{"formula": "Mg adsorbed on free-standing single-layer 2H-WSe₂", "xc": "DFT-HSE06", "remark": "not checked against measurements", "binding energy of the free neutral atom to the sheet (positive if bound) [eV]": 0.08}
{"formula": "Cl adsorbed on free-standing single-layer 2H-MoS₂", "xc": "DFT-HSE06", "remark": "not checked against measurements", "binding energy of the free neutral atom to the sheet (positive if bound) [eV]": 0.53}